At the r2SCAN+rVV10 level, a short-circuited RuO2(100)/Hf0.5Zr0.5O2(001)/RuO2(100) capacitor with a polar Pca2_1 film and O-terminated electrodes (8 cation planes thick, ordered alloy, rutile RuO2 strained to fit the film, abrupt single-domain model, polarization counted from cubic fluorite, with 1/2 H added for each outermost cation at its top interface, polarized away from the top interface) (remark: not checked against measurements; sensitive to spin) shows an electric displacement field in the film's middle of 39.0 μC/cm².